{"formula": "Na2CdMnBr6", "sg": "R3", "xc": "r2SCAN+U+rVV10", "largest local spin moment inside an integration sphere [μB]": 4.55}
{"formula": "(NH4)2MoO4", "sg": "C2/m", "xc": "r2SCAN+rVV10", "elastic tensor component C11 [GPa]": 67.5, "elastic tensor component C12 [GPa]": 26.0, "elastic tensor component C13 [GPa]": 35.8, "elastic tensor component C22 [GPa]": 40.6, "elastic tensor component C23 [GPa]": 27.6, "elastic tensor component C33 [GPa]": 74.4}
{"formula": "Mg2Pd3Al9", "sg": "C2/c", "xc": "r2SCAN", "principal EFG component Vzz at the Mg site [×10²¹ V/m²]": 0.28, "asymmetry parameter of the electric field gradient at Mg": 0.46, "size of the Mg NMR quadrupolar coupling CQ [MHz]": 1.35, "frequency of the uppermost Mg NQR line [MHz]": 0.390}
{"formula": "Ba6IrO", "sg": "P-31m", "xc": "r2SCAN+rVV10", "calculated SOC-corrected band gap [eV]": 0.00}
{"formula": "KAgSiAs2", "sg": "Cmme", "xc": "r2SCAN+rVV10", "closest Si–As contact distance [Å]": 2.37, "closest Ag–As contact distance [Å]": 2.49, "closest K–As contact distance [Å]": 3.46}
{"formula": "K4InI5", "sg": "I4/mmm", "xc": "r2SCAN+rVV10", "n-type DOS effective mass [m0]": 1.1, "effective density of states in the conduction band at 300 K [cm^-3]": 2.9e+19, "energy separation to the next conduction band [eV]": 0.86, "mh [m0]": 0.41, "effective hole mass for density of states calculations [m0]": 1.2, "hole effective density of states (Nv) at 300 K [cm^-3]": 3.3e+19}
{"formula": "AuGaAl", "sg": "P4/nmm", "xc": "r2SCAN", "imaginary part of the interband dielectric function at 0.5 eV": 47, "imaginary part of the interband dielectric function at 0.75 eV": 25, "imaginary part of the interband dielectric function at 1 eV": 18, "imaginary part of the interband dielectric function at 1.25 eV": 14, "imaginary part of the interband dielectric function at 1.5 eV": 9.9, "imaginary part of the interband dielectric function at 2 eV": 9.5}
{"formula": "FeNi", "sg": "P-6m2", "xc": "r2SCAN", "occupation n_3d per Fe atom": 6.8, "centroid of the occupied Fe 3d PDOS (EF = 0) [eV]": -2.67, "occupation n_3d per Ni atom": 8.8, "centroid of the occupied Ni 3d PDOS (EF = 0) [eV]": -2.31}